DFT results

## hafnium dioxide (space group No. 29), La-Y pair (La_Hf–Y_Hf), q = -1, S = 1/2, approximately C1 symmetry
HSE06 results
remark: this charge is never the stable one; the electron may be partly the host's own
N↑ − N↓ summed over all Hf atoms: -0.01 electrons
N↑ − N↓ summed over all La atoms: 0.04 electrons
N↑ − N↓ summed over all O atoms: 0.99 electrons
N↑ − N↓ summed over all Y atoms: -0.01 electrons

## HfZrO4 (space group Pc), N on O's site next to Y on Zr's site, polar orthorhombic phase, Hf and Zr in alternate (001) planes, charge +3, spin 1/2, on the O site with 1 Hf and 2 Zr at a mean 2.11 Å, about C1 symmetry
DD-PBE0 on HSE06 geometries results
N↑ − N↓ summed over all Hf atoms: 0.01 electrons
N↑ − N↓ summed over all N atoms: 0.54 electrons
N↑ − N↓ summed over all O atoms: 0.42 electrons
N↑ − N↓ summed over all Y atoms: 0.02 electrons
N↑ − N↓ summed over all Zr atoms: 0.01 electrons